| Crystal | Space group | Method | Result | experiment |
|---|---|---|---|---|
| titanium vanadium sulfide (TiVS3) | R-3 | r²SCAN | crystallographic density Dx 3.63 g cm⁻³; decomposition energy ΔEd (compound minus competing phases) -7 meV atom⁻¹; cohesive energy 5.12 eV atom⁻¹ | - |
| calcium iridium silicide (Ca3Ir4Si4) | I-43m | r²SCAN | crystallographic density Dx 8.14 g cm⁻³; decomposition energy ΔEd (compound minus competing phases) -11 meV atom⁻¹; cohesive energy 5.82 eV atom⁻¹; density of states at the Fermi energy 0.46 per eV per atom | - |
| palladium copper telluride (Pd12Cu6Te) | R-3 | r²SCAN | crystallographic density Dx 10.93 g cm⁻³; decomposition energy ΔEd (compound minus competing phases) 38 meV atom⁻¹; cohesive energy 4.04 eV atom⁻¹; density of states at the Fermi energy 0.68 per eV per atom | - |
| Ni7Sn8 intermetallic | P2/m | r²SCAN | crystallographic density Dx 8.84 g cm⁻³; decomposition energy ΔEd (compound minus competing phases) 15 meV atom⁻¹; cohesive energy 4.09 eV atom⁻¹; density of states at the Fermi energy 0.35 per eV per atom | - |
| strontium iron molybdenum oxide (Sr3Fe2MoO9) | C2/m | r²SCAN+U | crystallographic density Dx 5.56 g cm⁻³; decomposition energy ΔEd (compound minus competing phases) 1 meV atom⁻¹ | - |
| CdBeGe2N4 | I-4 | r²SCAN | crystallographic density Dx 6.03 g cm⁻³; decomposition energy ΔEd (compound minus competing phases) 133 meV atom⁻¹; cohesive energy 4.27 eV atom⁻¹ | - |
| PdAuO2 | C2/m | r²SCAN | crystallographic density Dx 10.26 g cm⁻³; decomposition energy ΔEd (compound minus competing phases) 61 meV atom⁻¹; cohesive energy 3.62 eV atom⁻¹; density of states at the Fermi energy 0.11 per eV per atom | - |
| scandium bismuth oxide (Sc2BiO) | P4/nmm | r²SCAN+rVV10 | crystallographic density Dx 7.05 g cm⁻³; decomposition energy ΔEd (compound minus competing phases) 41 meV atom⁻¹; cohesive energy 5.51 eV atom⁻¹; density of states at the Fermi energy 0.45 per eV per atom | - |
| Cu2GeSeS2 | Imm2 | r²SCAN+rVV10 | crystallographic density Dx 4.97 g cm⁻³; decomposition energy ΔEd (compound minus competing phases) 2 meV atom⁻¹; cohesive energy 3.91 eV atom⁻¹ | - |
| Lu2O2Se | P-3m1 | r²SCAN | crystallographic density Dx 9.45 g cm⁻³; decomposition energy ΔEd (compound minus competing phases) -75 meV atom⁻¹; cohesive energy 6.72 eV atom⁻¹ | - |
| Y4O4S3 | Amm2 | r²SCAN+rVV10 | crystallographic density Dx 4.66 g cm⁻³; decomposition energy ΔEd (compound minus competing phases) 24 meV atom⁻¹; cohesive energy 6.67 eV atom⁻¹ | - |
| AgCuAl2S4 | I-42m | rev-vdW-DF2 | crystallographic density Dx 3.70 g cm⁻³; decomposition energy ΔEd (compound minus competing phases) 34 meV atom⁻¹ | - |
| barium zirconium niobium oxide (Ba4ZrNb9O18) | I4/mmm | r²SCAN | crystallographic density Dx 6.78 g cm⁻³; decomposition energy ΔEd (compound minus competing phases) -4 meV atom⁻¹; cohesive energy 6.73 eV atom⁻¹; density of states at the Fermi energy 0.16 per eV per atom | - |
| zinc-blende BePo | F-43m | r²SCAN | crystallographic density Dx 7.14 g cm⁻³; decomposition energy ΔEd (compound minus competing phases) -121 meV atom⁻¹; cohesive energy 3.12 eV atom⁻¹ | density = 7.3 g/cm³ (sphalerite) |
| CaGaAlSe4 | I-4 | r²SCAN+rVV10 | crystallographic density Dx 4.17 g cm⁻³; decomposition energy ΔEd (compound minus competing phases) 48 meV atom⁻¹; cohesive energy 4.07 eV atom⁻¹ | - |
| PdPS | Pbcn | r²SCAN+rVV10 | crystallographic density Dx 5.19 g cm⁻³; decomposition energy ΔEd (compound minus competing phases) -61 meV atom⁻¹; cohesive energy 4.19 eV atom⁻¹ | density = 5.23 g/cm³ (single crystal, from lattice constants, X-ray diffraction) |
| NaBaSn2 intermetallic | Pnma | r²SCAN+rVV10 | crystallographic density Dx 4.83 g cm⁻³; decomposition energy ΔEd (compound minus competing phases) -20 meV atom⁻¹; cohesive energy 3.18 eV atom⁻¹; density of states at the Fermi energy 0.25 per eV per atom | - |
| Sr8Sb4OF2 | I4/mmm | r²SCAN+rVV10 | crystallographic density Dx 4.78 g cm⁻³; decomposition energy ΔEd (compound minus competing phases) 18 meV atom⁻¹; cohesive energy 4.21 eV atom⁻¹ | - |
| Rb2Mg5Ga3 intermetallic | I4/mmm | r²SCAN | crystallographic density Dx 3.02 g cm⁻³; decomposition energy ΔEd (compound minus competing phases) 47 meV atom⁻¹; cohesive energy 1.95 eV atom⁻¹; density of states at the Fermi energy 0.51 per eV per atom | - |
| Sc2GeI2 | R-3m | r²SCAN+rVV10 | crystallographic density Dx 4.90 g cm⁻³; decomposition energy ΔEd (compound minus competing phases) -44 meV atom⁻¹; cohesive energy 4.34 eV atom⁻¹ | - |
| Sc4Hf3O12 | P-1 | r²SCAN | crystallographic density Dx 6.83 g cm⁻³; decomposition energy ΔEd (compound minus competing phases) 16 meV atom⁻¹; cohesive energy 7.46 eV atom⁻¹ | - |
| Li2MgHfS4 | C2/m | r²SCAN+rVV10 | crystallographic density Dx 4.08 g cm⁻³; decomposition energy ΔEd (compound minus competing phases) 11 meV atom⁻¹; cohesive energy 4.74 eV atom⁻¹ | - |
| chalcopyrite ZnSiAs2 | - | r²SCAN | crystallographic density Dx 4.71 g cm⁻³; decomposition energy ΔEd (compound minus competing phases) -111 meV atom⁻¹ | density = 4.7 g/cm³ (chalcopyrite) |
| Cr3MnAl2 intermetallic | P4mm | r²SCAN | crystallographic density Dx 5.37 g cm⁻³; cohesive energy 3.63 eV atom⁻¹; density of states at the Fermi energy 0.44 per eV per atom | - |